Formula; Symmetry; Case; Theory; Remark; Result
IGZO (ZnInGaO₄); R3m, #160; In-site Sr, ordered model, charge -1, no free-carrier scattering, 1e20 defects/cm³; HSE06 (partly with r²SCAN force constants) + T-matrix and Boltzmann transport; "the same calculation in r2SCAN missed its lab check on dopants that give free carriers; the defect's scattering is probably a little low; the real, disordered material conducts heat much less well"; "mode-averaged phonon-defect scattering rate at 0.5 THz with only the interatomic force constants (IFCs) perturbed 0.0053 ns⁻¹; mode-averaged phonon-defect scattering rate at 1 THz with only the interatomic force constants (IFCs) perturbed 0.082 ns⁻¹; mode-averaged phonon-defect scattering rate at 1.5 THz with only the interatomic force constants (IFCs) perturbed 0.68 ns⁻¹; mode-averaged phonon-defect scattering rate at 2 THz with only the interatomic force constants (IFCs) perturbed 44 ns⁻¹; mode-averaged phonon-defect scattering rate at 3 THz with only the interatomic force constants (IFCs) perturbed 28 ns⁻¹; mode-averaged phonon-defect scattering rate at 4 THz with only the interatomic force constants (IFCs) perturbed 25 ns⁻¹"
zirconium(IV) silicate (ZrSiO₄); I4₁/amd, #141; Ta at an interstitial site; HSE06 hybrid DFT; "a lower state may be missing; a charge may not be stable; this method missed its lab check on levels"; emission bandwidth at room temperature for electron capture by a center of charge +4 0.67 eV
initially bare tetragonal SrTiO3(001), SrO-ended, after replacing 0.8 O per nm² by 2 F each; -; 1.21 nm² cell; r²SCAN+rVV10; from a provisional projection; "average ICOHP of the F-Sr bonds for added F coordinated to 2 Sr -1.22 eV; mean BO(F–Sr) by ICOBI, added F bonded to 2 Sr 0.14"
fluorite calcium difluoride; -; F-site Se, with the pure elements as reservoirs; rev-vdW-DF2 with HSE06 band edges; not checked against measurements; "formation energy for E_F in the middle of the band gap 8.18 eV; defect charge state q (E_F at midgap) 0.00 e"
hafnium(IV) oxide (HfO₂); Pca2₁, #29; Hf-site Ta next to Hf-site Zr, charge 0, spin 1/2, about C1 symmetry, nucleus: Zr with 7 O at 2.04 to 2.28 Å, part of the defect, 3.77 Å from the atom with the most spin; HSE06 hybrid DFT; the electron may be partly the host's own; "spin density integrated over the atom's Voronoi cell 0.018 electrons; s-orbital spin population in the atom's PAW sphere 0.001 electrons; d contribution to the site's PAW-sphere spin magnetisation 0.013 electrons"
N-doped antipolar Pbca HfO₂ (3.12% of anion sites) with charge-compensating vacancies on 1.56% of the O sites; -; clamped to the polar phase's (111) plane at 0% biaxial strain, in its own lowest orientation, Hf32O61N2 cell; r²SCAN+rVV10; -; "V/N_cation 33.10 Å³; mean in-plane stress (tensile positive) 0.8 GPa"
amorphous In-Ga-Zn oxide (In:Ga:Zn = 3:1:2); -; "O atom (bonded to 1 In and 2 Ga; 3.41 Å from the defect) at interstitial H (charge -1; as H on metal; nearest metals Zn at 1.6 Å, Zn at 1.8 Å, Zn at 3.0 Å, Zn at 3.6 Å and Ga at 3.7 Å)"; r2SCAN meta-GGA; "not checked against measurements; a learned potential made the glass; usually not the lowest form at this charge; includes a lasting rearrangement of the glass; without the cell's charged background, about 0.2 eV higher per unit of positive charge; with the core hole its sign may differ"; "initial-state oxygen 1s core-electron binding energy minus its mean value in the film without defects 0.12 eV; initial-state ΔBE(O 1s) vs. the same atom without the defect 0.00 eV"
CoSi2; Fm-3m; added Cu atom, having taken the site of one Co, which it pushed off; PBEsol + defect scattering theory; "not checked against measurements; less reliable, as a host atom has left its site"; Δρ_0/c in the dilute limit 10.1 μΩ cm per at.%
titanium tantalum nitride (TiTaN₂); I4₁/amd, #141; Ta-site Re, an ordered alloy; RPBE on r²SCAN geometries; not checked against measurements; solution energy of Re relative to bulk Re and bulk Ta 3.23 eV
a-Al₂O₃/a-InGaZnO₄ stack; -; "In atom (bonded to 5 O at 2.08 to 2.26 Å; 5.6 Å from the defect's centre; 1.1 Å into the amorphous InGaZnO4 from the interface) at an O vacancy with added H (charge +3; 0.4 Å into the amorphous InGaZnO4 from the interface) in a stack"; PBEsol ΔSCF on HSE06 geometries; "atoms' shifts narrowly missed their lab check; one small model of the interface; includes a wider rearrangement of the stack; an unsure alignment; atoms move off their sites; the passivant doesn't stay bonded at the defect"; "In 3d binding energy shift relative to the average inside the defect-free amorphous InGaZnO₄ 0.56 eV; initial-state (IS) core-level shift ΔE_IS of In 3d, with the mean binding energy inside the defect-free amorphous InGaZnO₄ taken as zero 0.55 eV; core-hole screening part of the indium 3d XPS peak shift from the mean position inside the defect-free amorphous InGaZnO₄ layer 0.01 eV"
complex between the products Nb(CH₃O)₄I and CH₃OH of the gas-phase Nb(CH₃O)₅ + HI protolysis; -; singlet; ωB97X-D3(BJ); -; "entropy change from the isolated reactants at 298 K and 1 bar -154.5 J/(mol K); total Hirshfeld charge of the reactant 1 fragment 0.15 e"
otherwise adsorbate-free Si₀.₅Ge₀.₅(001) 2×1 surface, epitaxially strained to Si (−2.0%); -; "reaction SiHCl* → SiCl* + H* (decomposition of an adsorbed fragment; the group's H moves to a surface Ge atom that is bonded to its site) bridging neighbouring atoms of two dimers in one row (Si and Si), 2.36 nm² cell"; HSE06-D3(BJ)//r²SCAN+rVV10; "r2SCAN+rVV10 missed its lab check on barriers; one random arrangement of the alloy; the reference surface relaxed to a lower form"; "forward activation energy 1.08 eV; activation energy of the reverse reaction 0.75 eV"
bare Ta(110) surface; -; "Cl atom (bonded to 3 Ta of the surface; one of 3 alike) of reacted WCl5 (split into ClW (on Ta) and 4 × Cl (on Ta)), coverage 0.81 per nm²"; RPBE ΔSCF on r²SCAN+rVV10 geometries; "its lab check passed, but had no case like this; other products may be lower"; Cl 2p3/2 core-level binding energy (CLBE, Fermi-level reference, aligned to one measured peak) 199.62 eV
Sr/Si co-substituted GaN in the layered hexagonal phase, kept flat, with cation-site fractions of 8.33% and 8.33%, respectively; -; stress-free, one quasi-random Ga40Sr4Si4N48 cell; r2SCAN meta-GGA; not checked against measurements; "a-axis lattice constant 3.386 Å; lattice constant c 4.686 Å"
amorphous In-Zn oxide (In:Zn = 1:3); -; "O atom (of a hydroxyl; neighbours Zn at 1.97 Å (which has 5 O), Zn at 2.00 Å (4 O), Zn at 2.02 Å (4 O); H at 1.000 Å; 1.0 Å from the defect) at interstitial H (charge -1; as a hydroxyl; nearest metals Zn at 2.2 Å, Zn at 2.4 Å, Zn at 2.5 Å, Zn at 2.5 Å and Zn at 2.6 Å)"; r²SCAN ΔSCF; "a learned potential made the glass; it may ionize in a larger cell; metals trap two of the electrons, and in HSE06 such forms are almost never as stable as charge +1; without the cell's charged background, about 0.2 eV higher per unit of positive charge"; O 1s XPS binding energy shift vs. the mean over O atoms in the defect-free film 1.07 eV
trigonal yttrium oxide fluoride; -; Ar at an interstitial site; r2SCAN meta-GGA; -; d_NN(Ar–F) at q = -2 2.45 Å